Simulation summary

| crystal | space group | functional | result |
|---|---|---|---|
| LaCoSn | P4/nmm | PBEsol+DMFT | maximum dynamically screened moment of a d shell in the paramagnetic state 0.692 μ_B; maximum instantaneous local moment of a d shell 1.540 μ_B; QP mass enhancement 2.312 |
| CaNiCl4 | I4/mcm | optPBE-vdW | E_f -1.62 eV per atom |